Simulation summary

Q: What does r²SCAN+rVV10 give for CaTi2O5 (space group Pmmn)?
A: The volume is 12.5 Å3/atom.